First-principles data

transition-state theory on r2SCAN+rVV10 predicts that the reaction O-H* + MoO2Br2 → O-MoO2Br* + HBr on amorphous HfO2 with 6.7 OH per nm² (1.19 nm² cell, gas at 10 Pa) (remark: this method missed its lab check on sticking probabilities; one patch of a glass that a learned potential made; with estimated vibrations) has a log10 of net reaction events per site per second at 150 °C, disregarding competing reactions of 3.0, a log10 of net reaction events per site per second at 250 °C, disregarding competing reactions of 4.1, a log10 of net reaction events per site per second at 350 °C, disregarding competing reactions of 4.1 and a log10 of net reaction events per site per second at 450 °C, disregarding competing reactions of 4.1.
transition-state theory on HSE06-D3(BJ)//r2SCAN+rVV10 gives the reaction N-H* + Ru(EtCp)(dmpd) → N-Ru(dmpd)* + EtCpH (Ru(EtCp)(dmpd) = (2,4-dimethylpentadienyl)(ethylcyclopentadienyl)ruthenium) at a full inhibitor layer of acetylacetone (enol) (bound by Hacac + NH2* → C5H7O2* + NH3; 3.4 per nm²) on amorphous Si3N4 surface with 4.3 NH2 nm⁻² and 4.3 NH nm⁻² (1.16 nm² supercell, gas pressure 10 Pa) (remark: not checked against measurements; from a constrained structure, not a true saddle; its edge-sharing tetrahedra may be unusually reactive; one patch of a glass that a learned potential made; the final products' energy is unknown; the slab has a lower form; with estimated vibrations) a log10 of net reaction events per site per second at 150 °C, disregarding competing reactions of -112.6, a log10 of net reaction events per site per second at 250 °C, disregarding competing reactions of -91.6 and a log10 of net reaction events per site per second at 350 °C, disregarding competing reactions of -77.3.